When CoCu (P4/mmm) (1 + 1 superlattice) is calculated with GGA-PBEsol, the density of states within about 0.4 eV of the Fermi energy is 1.062 states/eV per atom, the spin polarization near the Fermi level is -70.06 % and the highest spin moment of any atom is 1.777 Bohr magnetons.